rock-salt BaO in Fm-3m, #225 was studied in r2SCAN+D3(BJ), where its calculated smallest direct gap equals 2.349 eV. Experiment gives it a smallest direct gap of 3.98 eV (NaCl type, single crystal, 2 K, direct gap at X point).

The (111) surface of diamond cubic Si in Fd-3m (12.6 Å film, hydrogen-capped) was studied in PBEsol, where its calculated smallest direct gap equals 1.669 eV. Measurements on bulk Si (diamond, Fd-3m) find a smallest direct gap of 3.4 eV (approximate).

An ultrathin sheet of trigonal Pt4SeS7 in P3m1, #156 (layer number N = 1) was studied in HSE03, where its calculated smallest direct gap equals 2.522 eV.

Within HSE06@PBE, an ultrathin sheet of monoclinic Ge5SiP6 in Cm, #8 (layer number N = 1) is found to have a calculated smallest direct gap of 2.537 eV.